DFT results

Pa(SeO3)2F (C2/c) was studied in r²SCAN, where its per-atom electron population of the occupied Pa(6d) states equals 1.6, its centre of gravity of the occupied Pa 6d states with respect to the top of the valence band equals -3.77 eV, its per-atom electron population of the occupied Pa(5f) states equals 1.4, its centre of gravity of the occupied Pa 5f states with respect to the top of the valence band equals -2.40 eV, its per-atom electron population of the occupied Se(4p) states equals 2.0 and its centre of gravity of the occupied Se 4p states with respect to the top of the valence band equals -4.65 eV.

monoclinic BiSn3Se6 (No. 11) was studied in r²SCAN+rVV10, where its per-atom electron population of the occupied Bi(6s) states equals 2.0, its bismuth 6s band centre (filled states only, Fermi level at zero) equals -11.03 eV, its per-atom electron population of the occupied Bi(6p) states equals 2.4, its per-atom electron population of the occupied Sn(5s) states equals 1.5, its tin 5s band centre (filled states only, Fermi level at zero) equals -7.04 eV and its per-atom electron population of the occupied Sn(5p) states equals 2.0.